Simulation summary

Q: What does PBEsol ΔSCF on r²SCAN+rVV10 geometries give for a C atom (in C4H10Ga; bonded to 2 H, C and Ga; one of 2 alike) of the adsorbed product of the step GaEt3 → GaEt2* + Et* on pristine (1̄11) facet of m-HfO₂ (θ = 0.76 nm⁻²) (remark: its lab check passed, but had no case like this; the product may have lower forms)?
A: The core-level C 1s binding energy (from the vacuum level of the adsorbate-free surface, calibrated to one measured line) is 289.12 eV.